RPBE predicts that Na2MgCd [P63/mmc] has a lowest zone-center optical phonon frequency (negative if imaginary) of 34.80 1/cm. MACE-MPA-0 (machine-learned potential) predicts that Mn₂AlSb [P2₁, monoclinic] has a lowest zone-center optical phonon frequency (negative if imaginary) of 92.40 1/cm. DFT (LDA) gives Ce2ZrSe6 [P-3m1] a lowest zone-center optical phonon frequency (negative if imaginary) of 29.51 1/cm. MACE-MPA-0 (machine-learned potential) predicts that SnSi4C5 [R3m] has a lowest zone-center optical phonon frequency (negative if imaginary) of 92.70 1/cm. DFT (LDA) predicts that MoSeTe [P-6m2] (-3% biaxial strain in the (0001) plane) has a lowest zone-center optical phonon frequency (negative if imaginary) of 29.47 1/cm. PBE+D3(BJ) predicts that MoSeS [P-3m1, trigonal] (biaxially strained by +3.6% in the (0001) plane) has a lowest zone-center optical phonon frequency (negative if imaginary) of 29.76 1/cm. PW91 predicts that TiO₂ [P3₂21, trigonal] has a lowest zone-center optical phonon frequency (negative if imaginary) of -43.53 1/cm. MACE-MPA-0 (machine-learned potential) gives Hf₂Ag [I4/mmm, tetragonal] a lowest zone-center optical phonon frequency (negative if imaginary) of 104.5 1/cm. DFT-PBE gives Li₂TaSbO₆ [P4/m, tetragonal] a lowest zone-center optical phonon frequency (negative if imaginary) of -183.9 1/cm. PET-OMat-S (machine-learned potential) gives ZrMoN₂ [P3m1, trigonal] a lowest zone-center optical phonon frequency (negative if imaginary) of 73.76 1/cm. DFT-PBEsol gives half-Heusler TiCoAs a lowest zone-center optical phonon frequency (negative if imaginary) of 258.1 1/cm. EAM (force field) predicts that TiAl [P-6m2, hexagonal] (biaxially strained by -2% in the (0001) plane) has a lowest zone-center optical phonon frequency (negative if imaginary) of 100.3 1/cm. PBE+D3(BJ) gives CdI2-type MgBr2 [P-3m1] (+1% biaxial strain in the (0001) plane, other dimensions held) a lowest zone-center optical phonon frequency (negative if imaginary) of 93.23 1/cm and a one-third of the trace of the high-frequency dielectric tensor of 3.392. PET-OMAD-S (machine-learned potential) predicts that Hf2Ti2C3N [R-3m] has a lowest zone-center optical phonon frequency (negative if imaginary) of 96.67 1/cm. DFT (LDA) predicts that NiAs-type SnCu (uniaxial strain ε = -1.5% along [0001]) has a lowest zone-center optical phonon frequency (negative if imaginary) of 130.7 1/cm. DFT (r2SCAN) gives BaSb₂O₆ [P-31m, trigonal] (biaxially strained by +2.4% in the (0001) plane) a lowest zone-center optical phonon frequency (negative if imaginary) of 90.44 1/cm.